DFT results

| Compound | Space group | Method | Result |
|---|---|---|---|
| AcMgReO6 | P312 | hybrid DFT (HSE06) | calculated min. direct gap 3.39 eV; calculated band gap with SOC 3.18 eV; calculated E$_{g}$^dir (with SOC) 3.26 eV |
| Rb$_{2}$PbHgF$_{6}$ | Fm$\bar{3}$m | hybrid DFT (HSE06) | calculated min. direct gap 4.17 eV; calculated band gap with SOC 3.21 eV; calculated E$_{g}$^dir (with SOC) 4.06 eV |
| Sr$_{3}$Lu$_{4}$O$_{9}$ | R3 | hybrid DFT (HSE06) | calculated min. direct gap 4.97 eV; calculated band gap with SOC 4.93 eV; calculated E$_{g}$^dir (with SOC) 4.93 eV |
| Rb3V5O14 | P31m | hybrid DFT (HSE06) | calculated min. direct gap 3.58 eV; calculated band gap with SOC 3.48 eV |
| K$_{2}$CeSbSe$_{4}$ | P2/m | hybrid DFT (HSE06) | calculated min. direct gap 1.92 eV |
| Zn$_{2}$Sn$_{2}$As$_{3}$P | C2 | GW (G0W0@r2SCAN) | calculated min. direct gap 0.96 eV; spectral weight of the quasiparticle peak at the VBM 0.75; Z factor at the conduction band edge 0.77; calculated band gap with SOC 0.89 eV; calculated E$_{g}$^dir (with SOC) 0.89 eV |
| SrH$_{4}$P$_{2}$O$_{6}$ | P$\bar{1}$ | GW (G0W0@r2SCAN) | calculated min. direct gap 10.31 eV; spectral weight of the quasiparticle peak at the VBM 0.81; Z factor at the conduction band edge 0.87; calculated band gap with SOC 10.28 eV; calculated E$_{g}$^dir (with SOC) 10.31 eV |
| Ca$_{3}$MnN$_{3}$ | P6$_{3}$/m | hybrid DFT (HSE06) | calculated min. direct gap 1.43 eV |
| YInTeO$_{6}$ | P$\bar{3}$1c | hybrid DFT (HSE06) | calculated min. direct gap 4.76 eV; calculated band gap with SOC 4.74 eV; calculated E$_{g}$^dir (with SOC) 4.76 eV |
| CsKRe$_{2}$O$_{8}$ | R$\bar{3}$m | hybrid DFT (HSE06) | calculated min. direct gap 6.05 eV; calculated band gap with SOC 5.93 eV; calculated E$_{g}$^dir (with SOC) 6.02 eV |
| InP$_{4}$N$_{7}$ | Pmn2$_{1}$ | hybrid DFT (HSE06) | calculated min. direct gap 3.79 eV; calculated band gap with SOC 3.76 eV |
| C$_{5}$H$_{3}$Ag$_{2}$N$_{2}$O$_{5}$V | P$\bar{1}$ | r2SCAN+rVV10 | calculated min. direct gap 1.72 eV |